Computed values

When Be2BN (R-3m) is calculated with r2SCAN meta-GGA, the ΔEf is -0.68 eV atom⁻¹. When the titanium vanadium osmium boride TiVOs6B16 (R3m) is calculated with r2SCAN meta-GGA, the ΔEf is -0.35 eV atom⁻¹. When ZnYAsO (R-3m) is calculated with r²SCAN+rVV10, the ΔEf is -2.05 eV atom⁻¹. When Zr2S3Cl (R-3m) is calculated with r2SCAN meta-GGA, the ΔEf is -1.80 eV atom⁻¹. When the Ca-Tl-Pb compound Ca4TlPb3 (Im-3m) is calculated with r2SCAN meta-GGA, the ΔEf is -0.62 eV atom⁻¹. We ran r2SCAN meta-GGA on the thorium cobalt germanide ThCoGe (Pnma) and found that its ΔEf is -0.56 eV atom⁻¹. When SeO2 (P6_3/m) is calculated with r²SCAN+rVV10, the ΔEf is -0.71 eV atom⁻¹. As measured, SeO2 (P42/mbc) has a formation enthalpy of -53.8 kcal/mol (298 K). When BN (Amm2) is calculated with r2SCAN meta-GGA, the ΔEf is -1.32 eV atom⁻¹. In experiments on BN (phase not stated), the formation enthalpy is -254.4 kJ/mol (298 K). We ran r2SCAN meta-GGA on the copper aluminum tin sulfide Cu13Al2SnS16 (Pmm2) and found that its ΔEf is -0.50 eV atom⁻¹. We ran r2SCAN meta-GGA on the nickel iron oxide Ni2FeO4 (Imma) and found that its ΔEf is -1.28 eV atom⁻¹. When the iron gallium telluride Fe6GaTe6 (Fmmm) is calculated with r2SCAN meta-GGA, the ΔEf is -0.07 eV atom⁻¹. We ran r2SCAN meta-GGA on Sc3GeS2 (Immm) and found that its ΔEf is -1.76 eV atom⁻¹. We ran r2SCAN meta-GGA on Sc2NaAsS2 (R3m) and found that its ΔEf is -1.84 eV atom⁻¹. When Sr2AgSc2Ge2VO12 (I4_1/acd) is calculated with DFT (PBEsol), the ΔEf is -2.54 eV atom⁻¹. When the lanthanum bismuth oxide La5Bi2O6 (I4/mmm) is calculated with r2SCAN meta-GGA, the ΔEf is -3.04 eV atom⁻¹. We ran HSE06 hybrid DFT on ZnGeP2 (Pna2_1) and found that its ΔEf is -0.27 eV atom⁻¹. In experiments on ZnGeP2 (I-42d), the formation enthalpy is -96.7 kJ/mol. When the strontium samarium nickel oxide SrSmNiO4 (I4mm) is calculated with r2SCAN meta-GGA, the ΔEf is -2.65 eV atom⁻¹. When Ti5GeN4 (P63/mmc) is calculated with r2SCAN meta-GGA, the ΔEf is -1.68 eV atom⁻¹. We ran r²SCAN+rVV10 on AgIn5Se8 (P-42m) and found that its ΔEf is -0.62 eV atom⁻¹. We ran r²SCAN+rVV10 on SiS2 (Fdd2) and found that its ΔEf is -0.74 eV atom⁻¹. Experiment gives SiS2 (Ibam) a formation enthalpy of -250.6 kJ/mol (298 K). When the Na-Pt-Be compound NaPt2Be2 (I4/mmm) is calculated with DFT-LDA, the ΔEf is -0.39 eV atom⁻¹. When Mg3Ge2Te6 (P-31c) is calculated with HSE06 hybrid DFT, the ΔEf is -0.60 eV atom⁻¹. When the Y-Cu-Zn compound Y2Cu9Zn8 (R-3m) is calculated with r2SCAN meta-GGA, the ΔEf is -0.24 eV atom⁻¹. We ran r2SCAN meta-GGA on BaCd2Zn4 (I4/mmm) and found that its ΔEf is -0.13 eV atom⁻¹. We ran r2SCAN meta-GGA on Ti2MgSc2Li2B12 (R3m) and found that its ΔEf is -0.70 eV atom⁻¹. We ran r²SCAN+rVV10 on CaPbSe2 (P4/mmm) and found that its ΔEf is -1.49 eV atom⁻¹. We ran r²SCAN+D4 on TaSi2P4 (P-3m1) and found that its ΔEf is -0.35 eV atom⁻¹. When the thorium phosphide Th3P4 (I-43d) is calculated with r2SCAN meta-GGA, the ΔEf is -1.63 eV atom⁻¹. Measurements on Th3P4 (I-43d) find a formation enthalpy of -273 kcal/mol (single crystal, 298 K). We ran r2SCAN meta-GGA on BaHo2PtO5 (Pnma) and found that its ΔEf is -2.97 eV atom⁻¹. We ran r²SCAN+rVV10 on Pt3AuIn7Sn (R3m) and found that its ΔEf is -0.51 eV atom⁻¹. We ran r2SCAN meta-GGA on CoCrO3 (R-3) and found that its ΔEf is -1.86 eV atom⁻¹. When MgCa2B2N4 (I-42d) is calculated with DFT (PBEsol), the ΔEf is -1.06 eV atom⁻¹.